Simulation summary

[r²SCAN] Pb2FeNbO6 (space group Pmm2), spins alternating (010) planes: magnetic moment = 0.0 Bohr magnetons per atom
[GGA-PBE] tetragonal Mn2PdZn intermetallic (space group P4/mmm) (remark: not the ground state): magnetic moment = 1.9 Bohr magnetons per atom